r²SCAN predicts that a H_{i} center in osmium (space group P6_3/mmc, hexagonal) (energetically preferred site, H with 6 neighboring Os) has a H vibrational energy ħω (lowest of three modes, frozen host lattice) of 95 meV, an intermediate ħω of the three localized H modes in a rigid host lattice of 118 meV and a highest vibrational mode energy ħω of H (host atoms fixed) of 118 meV.

r²SCAN predicts that an O atom (bonded to 4 In; 3.29 Å from the defect) at an O vacancy holding one H (charge +1; as H on metal; the missing O was bonded to 1 In and 2 Zn; nearest metals In at 1.8 Å, Zn at 2.1 Å, Zn at 2.7 Å, In at 3.6 Å and In at 3.6 Å) in non-crystalline In-Zn oxide of metal composition In:Zn = 5:1 (remark: such values missed their lab check; a learned potential made the glass; the sign means little, as η is near 1) has a ¹⁷O C_Q of -2.16 MHz and a η_Q of 0.97.

RPBE//r²SCAN+rVV10 gives H2O adsorbed on a full inhibitor layer of (dimethylamino)trimethylsilane (bound by SiMe3(NMe2) → SiC5H14N* + ½ H2; 2.0 per nm²) on clean molybdenum (110) surface (supercell area of 1.54 nm²) (remark: r2SCAN+rVV10 missed its lab check on layers' densities and losses; includes a rearrangement of the surface) a molecular adsorption energy, E(surface + molecule) − E(surface) − E(molecule) of 0.31 eV.

r²SCAN+rVV10 predicts that (cyclopentadienyl)tris(dimethylamido)hafnium adsorbed on a full inhibitor layer of iodoethane (bound by EtI → C2H5* + I*; 1.7 per nm²) on a-HfO2 (6.7 OH/nm²) (supercell area of 1.19 nm²) (remark: not checked against measurements; one patch of a glass that a learned potential made) has a molecular adsorption energy, E(surface + molecule) − E(surface) − E(molecule) of -1.05 eV.